Simulation summary

Formula  System  Method  Remark  Result
zircon-type ZrSiO4  Pt_{Si} center  DD-RSH-CAM  -  distance from the Pt atom to its nearest neighbour, O (charge -1) 1.92 Å; displacement of the Pt atom from the lattice site (charge -1) 0.00 Å; distance from the Pt atom to its nearest neighbour, O (charge -2) 1.98 Å; displacement of the Pt atom from the lattice site (charge -2) 0.00 Å; distance from the Pt atom to its nearest neighbour, O (charge -3) 1.94 Å; displacement of the Pt atom from the lattice site (charge -3) 0.85 Å
hydroxylated α-Al2O3(0001), with 15.3 bridging OH per nm²  F atom (in F4P; bonded to P; F-P 1.59 Å; one of 2 alike) of reacted PF5 (split into F4HOP (with OH from the slab, with no bond to the surface) and F (on Al)), coverage 0.73 per nm²  HSE06 ΔSCF on r2SCAN+rVV10 geometries  not checked against measurements; other products may be lower  core-level F 1s binding-energy shift (relative to F bonded to P in gaseous PF5, a mean over 5 such atoms) -3.34 eV
initially bare Si0.5Ge0.5(100), with buckled dimers (p(2×2)), after adsorbing 3.3 H per nm²  reaction H(g) → H(surface), 1.23 nm² cell  HSE06//r2SCAN+rVV10  r2SCAN+rVV10 missed its lab check on metals; one random arrangement of the alloy  mean reaction energy (from zero up to this coverage) -3.09 eV
reaction of adsorbed ZrCl4 with adsorbed SiCl3 to adsorbed ZrCl3 and adsorbed SiCl4 on Si-terminated ZrSi2(021) (axes c < a < b)  -  rev-vdW-DF2  close to its periodic image, so may depend on the cell's size; a lower path, on which other bonds change too, may exist; further bonds break past the saddle  Zr-Cl distance in the transition state (breaking bond) 2.93 Å; Cl-Si distance in the transition state (forming bond) 2.17 Å; magnitude of the transition state's imaginary frequency (rigid slab) 33 cm-1; net Bader charge on the adsorbate in the transition state -0.70 e; zero-point correction to the forward barrier -0.01 eV